| Formula | Symmetry | Method | Longitudinal sound velocity v_l (polycrystalline) [km/s] | Transverse sound velocity v_t of the polycrystalline aggregate [km/s] | Debye temperature Θ_D from the average sound velocity [K] |
|---|---|---|---|---|---|
| Tl₄As₃Bi | P4̄3m, No. 215 | MACE-MPA-0 (machine-learned potential) | 2.236 | 0.815 | 85.03 |
| Na₂MnSnSTe₃ | Cm, No. 8 | PBEsol | 2.663 | 1.167 | 126.6 |
| RbKO | F-43m | SevenNet-0 (machine-learned potential) | 3.360 | 1.516 | 175.3 |
| TiMoNi | Fmmm, No. 69 | PBEsol | 6.216 | 3.038 | 422.4 |
| TiTaMo₄ | Cmmm, No. 65 | PBEsol | 5.922 | 3.157 | 419.7 |
| Co₃Ir₃Ni₂Si₄ | I4̄2m, No. 121 | HSE06 | 5.513 | 2.656 | 378.2 |
| BaPt₄Au | P6̄m2, No. 187 | PBEsol | 3.981 | 2.082 | 258.5 |
| TiNbVBi | I4/mmm, No. 139 | PBEsol | 4.584 | 2.157 | 277.3 |
| SrAgSn | Imm2, No. 44 | PBEsol | 3.664 | 2.108 | 234.9 |
| InGa3SbAs3 | Pm | PBEsol | 4.383 | 2.498 | 281.1 |
| WGeSi | Cmmm, No. 65 | PBEsol | 6.316 | 3.959 | 537.0 |
| MgScPdCu | F4̄3m, No. 216 | MACE-MPA-0 (machine-learned potential) | 4.500 | 2.309 | 299.6 |